First-principles data

Compound; Symmetry; System; Theory; Average nearest-neighbour interatomic distance [Å]; ⟨dNN⟩ (Os site, 6-fold coordination) [Å]
CaOs4Sb12; Im-3; on the lattice of CaFe4Sb12; DFT-PBEsol; 2.611; 2.561